Simulation summary

Crystal; Space group; Case; Functional; a_iso(¹⁷O) [MHz]; A_dip(¹⁷O) (A∥ = A_iso + 2A_dip) [MHz]; Quadrupolar coupling constant χ of oxygen-17 [MHz]; Electric field gradient asymmetry parameter; ∫(ρ↑ − ρ↓) dV over the atom's Voronoi cell [electrons]; net p-electron spin within the atom's projector augmented-wave sphere [electrons]
monoclinic ZrO2; P21/c; Cl on O's site next to Nb on Zr's site, charge +1, spin 1/2, on the O site with 3 Zr at a mean 2.09 Å, about C1 symmetry, nucleus: O with 2 Zr at 2.08 to 2.10 Å and 1 Nb at 2.11 Å, 2.11 Å from the atom with the most spin; HSE06 hybrid DFT; 0.97; -5.30; -2.50; 0.69; 0.044; 0.014